Computed values

Task: estimate the r2SCAN+rVV10 result for the (11-20) surface of Pb2SnSe3 (P-3m1) (6.4 Å film).
Answer: surface energy per unit area 0.7 J/m2

Task: estimate the DFT (PBEsol) result for a (10-10)-oriented surface of hcp metallic silver (P63/mmc, No. 194) (9.9 Å thin film).
Answer: surface energy per unit area 1.0 J/m2
In the lab, Ag (Fm-3m) shows a mean surface energy of 1.14 J/m² (crystal-vapour).

Task: estimate the DFT (PBE) result for the (11-20) surface of RhCo (R-3m) (7.8 Å film) (remark: doubtful: it includes the strain energy of another functional's geometry).
Answer: surface energy per unit area 2.4 J/m2

Task: estimate the PET-MAD-S 1.6 (machine-learned potential) result for a (311)-oriented surface of calcium difluoride (Fm-3m, No. 225) (9.7 Å thin film).
Answer: surface energy per unit area 1.1 J/m2
As measured, CaF2 (Fm-3m) has a surface energy of 0.45 J/m² (experimental).

Q: What does PBE+D3(BJ) give for the (110) surface of fcc Ca (Fm-3m) (13.5 Å film) (remark: doubtful: it includes the strain energy of another functional's geometry)?
A: The surface energy per unit area is 0.7 J/m2.

Task: estimate the PET-MAD-S 1.6 (machine-learned potential) result for a (110)-oriented surface of Sn2Li7 (Cmmm, No. 65) (11.9 Å thin film).
Answer: surface energy per unit area 1.1 J/m2

Task: estimate the PET-MAD-S 1.6 (machine-learned potential) result for a (100)-oriented surface of RuWNb2N3 (Imm2, No. 44) (6.3 Å thin film).
Answer: surface energy per unit area 1.8 J/m2

Task: estimate the vdW-DF2 result for the (11-20) surface of LaY (P3m1) (7.4 Å film) (remark: doubtful: it includes the strain energy of another functional's geometry).
Answer: surface energy per unit area 0.9 J/m2

Task: estimate the DFT (PBEsol) result for a (11-20)-oriented surface of CuCoHf2Ge2 (R3m, No. 160) (4.1 Å thin film).
Answer: surface energy per unit area 2.1 J/m2

Task: estimate the SevenNet-l3i5 (machine-learned potential) result for a (110)-oriented surface of Cu2Ni (Fm-3m, No. 225) (11.4 Å thin film).
Answer: surface energy per unit area 1.2 J/m2

Q: What does r2SCAN+rVV10 give for a (110)-oriented surface of Al4Ni3Pt (P4/mmm, No. 123) (8.2 Å thin film) (remark: doubtful: it includes the strain energy of another functional's geometry)?
A: The surface energy per unit area is 1.8 J/m2.

Q: What does DFT (PBE) give for the (111) surface of vacancy-ordered double perovskite Cs2WCl6 (Fm-3m) (18.3 Å film)?
A: The surface energy per unit area is 0.1 J/m2.

Q: What does DFT (PBE) give for a (010)-oriented surface of β-tungsten diphosphide (5.6 Å thin film)?
A: The surface energy per unit area is 1.4 J/m2.

Task: estimate the PET-OMAD-S (machine-learned potential) result for the (11-20) surface of TiTaSi2 (P-6m2) (5.8 Å film).
Answer: surface energy per unit area 2.0 J/m2

Task: estimate the MACE-MPA-0 (machine-learned potential) result for a (010)-oriented surface of orthorhombic NiTiSi (Pnma, No. 62) (5.4 Å thin film).
Answer: surface energy per unit area 2.4 J/m2

Task: estimate the r2SCAN+rVV10 result for a (100)-oriented surface of NiRu5 (Pmn21, No. 31) (5.4 Å thin film) (remark: doubtful: it includes the strain energy of another functional's geometry).
Answer: surface energy per unit area 3.6 J/m2

Q: What does EAM (force field) give for the (11-20) surface of B82-Zr2Al (P63/mmc) (9.7 Å film)?
A: The surface energy per unit area is 1.2 J/m2.

Task: estimate the DFT-LDA result for a (001)-oriented surface of pyrite-type platinum diantimonide (6.5 Å thin film) (remark: doubtful: it includes the strain energy of another functional's geometry).
Answer: surface energy per unit area 0.9 J/m2

Task: estimate the rev-vdW-DF2 result for a (110)-oriented surface of ordered W0.5Mo0.5Si2 (Cmme, No. 67) (3.9 Å thin film) (remark: doubtful: it includes the strain energy of another functional's geometry).
Answer: surface energy per unit area 2.6 J/m2

Q: What does SCAN give for the (010) surface of Rb2S (Pnma) (7.6 Å film) (remark: doubtful: it includes the strain energy of another functional's geometry)?
A: The surface energy per unit area is 0.3 J/m2.

Q: What does DFT (PBEsol) give for the (100) surface of FeB-type HfSi (Pnma) (3.4 Å film)?
A: The surface energy per unit area is 2.6 J/m2.

Task: estimate the r2SCAN meta-GGA result for the (11-20) surface of Li5NCl2 (R-3m) (7.2 Å film).
Answer: surface energy per unit area 0.5 J/m2

Q: What does DFT (PBEsol) give for the (11-20) surface of InGaP2 (R-3m) (7.5 Å film)?
A: The surface energy per unit area is 0.6 J/m2.

Task: estimate the PET-MAD-S 1.6+D3(BJ) (machine-learned potential) result for the (100) surface of monoclinic AlGaO3 (C2/m) (15.7 Å film).
Answer: surface energy per unit area 1.2 J/m2